DFT results

SrRhZn<sub>2</sub> (space group No. 166) was studied in r2SCAN, where its volume-normalized absorption cross section of a small nanosphere in water (400–700 nm) equals 20 μm²/μm³ and its volume-normalized absorption cross section of a small nanosphere in water (700–1350 nm) equals 4.6 μm²/μm³.